First-principles data

[LDA (VWN)] AgSbSe2 (silver antimony selenide) (R-3m, rhombohedral) (remark: doubtful): average DOS within approximately ±0.2 eV of the Fermi level = 0.146 states/eV per atom
[PBE] Al2CdGeO6 (R3, rhombohedral): hole eff. mass (directional harmonic avg.) = 1.981 m_e